Simulation summary

| formula | symmetry | functional | formation energy [eV atom⁻¹] |
|---|---|---|---|
| titanium tantalum aluminum carbide (Ti₂TaAlC₂) | P6₃/mmc | DFT-r2SCAN | -0.83 |
| sodium triselenide | Cmc2₁ | r2SCAN+rVV10 | -0.78 |
| TaMnSi | P-62m | DFT-r2SCAN | -0.56 |
| Heusler SnPd₂Sc | - | DFT-PBE | -0.86 |
| KCuCoS2 | I-4m2 | DFT-r2SCAN | -0.75 |
| Li2AlB2 | P-6m2 | DFT-PBE | -0.11 |
| intermetallic NaCd₃ | Fm-3m | DFT-r2SCAN | -0.08 |
| thallium lanthanum manganese sulfide (TlLa₂MnS₅) | I4/mcm | DFT-r2SCAN | -1.66 |
| intermetallic MnCoPtAl | P4/nmm | DFT-r2SCAN | -0.69 |
| lithium strontium gold germanide (LiSrAuGe) | P3m1 | DFT-PBE | -0.29 |
| Nb₂I₃Br₅ | Cm | r2SCAN+rVV10 | -0.86 |
| TlSn2Br5 | I4/mcm | HSE06+D3 | -0.87 |
| cobalt copper beryllium silicide (Co₃CuBe₂Si₂) | P-4m2 | DFT-r2SCAN | -0.34 |
| copper fluoride (CuF₄) | Cmce | DFT-r2SCAN | -1.18 |
| potassium titanium fluoride (K₂Ti₄F₁₃) | I4mm | r2SCAN+U | -3.50 |
| MgH₂F₄ | Pnnm | r2SCAN+rVV10 | -2.59 |
| PtPb₂TeO₆ | R3 | r2SCAN+rVV10 | -0.96 |
| calcium nickel germanide (CaNi₄Ge₃) | P4/mmm | DFT-r2SCAN | -0.39 |
| cesium cadmium chloride (CsCd₂Cl₅) | P-3m1 | HSEsol | -1.49 |
| AsBrCl₇ | P-1 | r2SCAN+rVV10 | -0.45 |
| Na₄N₃I₃ | P-3m1 | DFT-PBE | -0.71 |
| tantalum rhenium nitride (TaReN) | P4/nmm | DFT-r2SCAN | -0.78 |
| ZnK₂SiO₄ | I-4 | r2SCAN+U | -2.41 |
| zirconium antimonide (Zr₂Sb) | I4/mmm | DFT-r2SCAN | -0.74 |
| lithium thioantimonate | Pmn2₁ | r2SCAN+rVV10 | -0.99 |
| sodium beryllium phosphide (NaBeP) | P-6m2 | LAK | -0.56 |
| YSc2ZrN4 | I4/mmm | DFT-r2SCAN | -2.05 |
| nickel antimonide (Ni₅Sb) | R32 | DFT-r2SCAN | -0.02 |
| TmBS₃ | P6₃/m | DFT-HSE06 | -1.26 |
| manganese uranium oxide (MnU₂O₆) | P4₂/mnm | DFT-PBEsol | -2.74 |
| W₄TaGe₂Si | I4/mcm | DFT-r2SCAN | -0.01 |
| intermetallic Ti₃Pt | Pm-3n | DFT-r2SCAN | -0.69 |